DFT results

We ran a constant relaxation time in r²SCAN on LiSbTe2 (space group R-3m) (temperature: 600, doping: 19) and found that its Seebeck coefficient at 600 K and an electron concentration of 10¹⁹ cm⁻³ in the constant relaxation time approximation is -469 uV/K and its Seebeck coefficient at 600 K and a hole concentration of 10¹⁹ cm⁻³ in the constant relaxation time approximation is 462 uV/K. When potassium copper phosphide (K$_{3}$Cu$_{3}$P$_{2}$) (space group R$\bar{3}$m) (temperature: 600, doping: 19) is calculated with a constant relaxation time in r²SCAN, the Seebeck coefficient at 600 K and an electron concentration of 10¹⁹ cm⁻³ in the constant relaxation time approximation is -426 uV/K and the Seebeck coefficient at 600 K and a hole concentration of 10¹⁹ cm⁻³ in the constant relaxation time approximation is 515 uV/K. We ran a constant relaxation time in r²SCAN with spin-orbit coupling on intermetallic Na$_{2}$AuBi (space group Cmcm) (temperature: 600, doping: 19) and found that its Seebeck coefficient at 600 K and an electron concentration of 10¹⁹ cm⁻³ in the constant relaxation time approximation is -257 uV/K and its Seebeck coefficient at 600 K and a hole concentration of 10¹⁹ cm⁻³ in the constant relaxation time approximation is 302 uV/K.